DFT results

## tetragonal NbPr₂SbO₈ (I4̄m2), (100) facet
the study of adsorption in HSE06+D4 (starting from r2SCAN's structures) results
E_ads of OH (HSE06+D4): 2.04 eV

## orthorhombic Y₁₅LaSi₁₆ (Cmm2)
DFT-r2SCAN results
density: 4.54 g cm⁻³
formation energy ΔEcp relative to the most competing phases: 10 meV/atom
E_coh per atom: 5.28 eV atom⁻¹
total DOS at the Fermi energy: 0.48 per eV per atom

## Cu2SiS3 (Cc)
DFT-r2SCAN results
electronic part of the relative permittivity at the r²SCAN level: 7.55

## Ni3Pt4 (R3)
DFT-PBEsol results
largest site-resolved magnetic moment: 0.74 Bohr magnetons
magnetisation μ0M: 0.41 T
magnitude of the spin polarisation P at the Fermi energy: 50 %
FM stabilisation energy against the most favourable competing order: 34 meV per magnetic atom

## rhombohedral HgCu₂Se₃ (R3m)
r2SCAN+rVV10 results
density: 6.90 g cm⁻³
formation energy ΔEcp relative to the most competing phases: 133 meV/atom
E_coh per atom: 2.93 eV atom⁻¹
total DOS at the Fermi energy: 0.42 per eV per atom

## monoclinic HfTeO₅ (Cc), V_O⁰
DFT-r2SCAN results
net moment change per monovacancy (ΔM_vac): 0.00 Bohr magnetons

## rhombohedral Al₃NiZr₂ (R3̄m), (202̄5) facet
r2SCAN+rVV10 results
γ_surf: 2.28 J/m²

## orthorhombic Th₃Si₂S (Immm), (103) facet
DFT-r2SCAN results
γ_surf: 0.94 J/m²

## ullmannite-type IrBiSe
r2SCAN+rVV10 results
density: 12.62 g cm⁻³
formation energy ΔEcp relative to the most competing phases: -79 meV/atom
E_coh per atom: 4.57 eV atom⁻¹
observed: density = 12.82 g/cm³ (pyrite type, 298 K, ordered, X-ray density)

## MnLu₂S₄ thiospinel
DFT-r2SCAN results
bulk modulus B: 71 GPa

## tetragonal Al₃TaTi₄ (I4/mcm)
DFT-r2SCAN results
bulk modulus B: 124 GPa

## SrCu3Si2 (C2/m)
DFT-r2SCAN results
heat of formation: -0.28 eV atom⁻¹

## orthorhombic Al₅Pt₃Sr₂ (Ibam), V_Sr⁰
DFT-r2SCAN results
net moment change per monovacancy (ΔM_vac): 0.00 Bohr magnetons

## Ba7La16Cu4CoPt4O40 (P1)
r2SCAN+U results
remark: the magnetic order is undecided
largest site-resolved magnetic moment: 2.44 Bohr magnetons
magnetisation μ0M: 0.01 T
FM stabilisation energy against the most favourable competing order: -1 meV per magnetic atom

## LuBiO2 (R-3m), (01-12) surface
DFT-r2SCAN results
γ_surf: 0.78 J/m²

## AuZnGa (F-43m), (111) surface
DFT-r2SCAN results
remark: on the Ga side of (111), next to Au and Ga
r2SCAN activation energy for H₂ dissociation from the gas phase: 0.94 eV
r2SCAN dissociative adsorption energy of H₂ (adjacent fragments): 0.36 eV
r2SCAN saddle-point energy for H₂ dissociation: 0.94 eV